Cd₅Se₄Te (C2/m) / DFT-r2SCAN / volume 24.1 Å³ per atom
HgZnSTe (I212121) / DFT-PBEsol / shear modulus (Hill average) 20.09 GPa / Young's modulus (Hill average) 53.74 GPa / Poisson's ratio (Hill average) 0.337 / longitudinal speed of sound in a polycrystal 3.485 km/s / transverse speed of sound in a polycrystal 1.727 km/s
InGa2Al2As5 (I-4m2) / DFT-r2SCAN / theoretical smallest direct gap 1.105 eV
Ti₃N₄ (titanium(IV) nitride) (R3̄m), constrained to the Zr₃N₄ lattice / DFT-r2SCAN / mean distance to the nearest neighbour 2.129 Å / mean distance from the Ti site to its first shell of neighbours 2.146 Å
iridium tin telluride IrSnTe (P2₁/c) / DFT-PBEsol / bulk modulus 120 GPa
Li2LaPd2 (Fmmm) / DFT-PBEsol / volume 19.0 Å³ per atom
AgScZr2 (Pmm2) / DFT (LDA) / formation energy -0.13 eV per atom
ScTaO₄ (scandium tantalate) (C2/c), -2.4% equibiaxial strain in (001) / DFT-HSE06 (remark: without LO-TO splitting) / highest zone-center phonon frequency 856 cm⁻¹
AgInS₂ (silver indium sulfide) (C2/m) / DFT-PBEsol (remark: doubtful: it relaxed to a cell whose proportions differ from the given one's by over 8%) / highest zone-centre vibration of the computed cell 379.3 cm⁻¹
lead bismuth niobium oxide Pb₂BiNbO₆ (C2/m) / rSCAN / theoretical band gap 2.03 eV
Sc2RuPd (P4/mmm), on the lattice of Sc2RuNi / DFT-r2SCAN (remark: doubtful: differences from other cells or methods may come from unequal k-meshes, smearings or other settings; without LO-TO splitting) / highest zone-center phonon frequency 352 cm⁻¹
CuBi2CrO6 (C2/m) / DFT-r2SCAN / volume 12.2 Å³ per atom